DFT results

ThSi2-type YSi2 (space group I41/amd), dilute Sb solute by DFT-r2SCAN (remark: it replaces Si; with a chemical potential of 0.0 eV for the replaced atom) -> impurity solution energy relative to its pure element 1.26 eV
Co₃Ga (space group Fm3̄m), (111)-oriented surface, outermost layer half a plane of Ga, subsurface Co by DFT-r2SCAN -> outward relaxation of surface Ga atoms relative to the slab center -0.11 angstrom
AgCdAlTe₃ (space group Cm), In_Cd defect by DD-RSH-CAM -> (+1/-1) thermodynamic transition level above the valence band edge 1.49 eV, (+1/-1) thermodynamic transition level below the conduction band edge 0.16 eV
CaMgGe₂O₆ (space group C2/c), (001)-oriented surface, outermost layer O, subsurface O, O and Ge by DFT-r2SCAN -> outward relaxation of surface O atoms relative to the slab center -0.56 angstrom
cadmium silicon diphosphide chalcopyrite, Va_Cd defect by DFT-HSE06 (remark: further charges may be stable) -> ZPL of the conduction-band-to-defect transition (initial charge state -1) 1.35 eV, Franck–Condon relaxation energy on electron trapping by the -1 charge state 0.30 eV, average vibrational quantum for electron capture by a centre of charge -1 36 meV, Huang–Rhys factor S (lower bound, electron capture, q = -1) 8.3, classical ΔE_b for nonradiative electron capture at charge -1 0.93 eV, PL peak position for radiative electron capture by the -1 charge state 1.05 eV
YCuS₂ (space group Pnma), Va_S defect, multiplicity 4, Wyckoff letter c, fractional position 0.3, 0.25, 0.26 by r2SCAN with HSE06 band edges (remark: further charges may be stable) -> zero-phonon energy for hole capture at a centre of charge +1 1.40 eV, relaxation energy for hole capture in charge state +1 0.64 eV, mean phonon energy E_ph for capture of a hole by the +1 charge state 19 meV, lower-bound estimate of the Huang–Rhys parameter S for hole trapping in charge state +1 33.9, classical activation energy for non-radiative capture of a hole by the defect with charge +1 0.23 eV, PL peak position for radiative hole capture by the +1 charge state 0.76 eV
Mg₄Pt₃Au (space group P4/mmm), (100)-oriented surface, outermost layer half a plane of Mg, subsurface Pt₃Au by DFT-r2SCAN -> outward relaxation of surface Mg atoms relative to the slab center -0.07 angstrom
Sc₆WO₁₂ (space group R3̄) by DFT-r2SCAN -> E_f -3.56 eV atom⁻¹ [experiment: formation enthalpy = -6577.2 kJ/mol]
disodium manganese diphosphate (space group P1̄) by r2SCAN+U -> NN P–O separation 1.50 angstrom, NN Mn–O separation 2.12 angstrom, NN Na–O separation 2.28 angstrom
MoSi₂O₆ (space group C2/c), (100)-oriented surface, outermost layer 2 O, subsurface Si and, on the other side, outermost layer O, subsurface Mo by r2SCAN+U -> avg. surface energy γ_s 0.73 J/m², E − E_VBM of occupied surface states 0.14 eV, mean direction-averaged surface stress (tensile positive) 3.0 N/m
monoclinic aluminum orthoniobate (space group C2/m), N_O defect, 4i position, fractional coordinates 0.36, 0, 0.3 by r2SCAN with HSE06 band edges -> ZPL of the conduction-band-to-defect transition (initial charge state 0) 2.85 eV, Franck–Condon relaxation energy on electron trapping by the 0 charge state 1.12 eV, average vibrational quantum for electron capture by a centre of charge 0 68 meV, Huang–Rhys factor S (lower bound, electron capture, q = 0) 16.6, classical ΔE_b for nonradiative electron capture at charge 0 0.67 eV, PL peak position for radiative electron capture by the 0 charge state 1.73 eV
rocksalt lead monoselenide, Va_Se defect, in the growth regime where the defect forms most readily by r2SCAN+rVV10 with HSE06 band edges (remark: further charges may be stable) -> defect formation energy at mid-gap 0.86 eV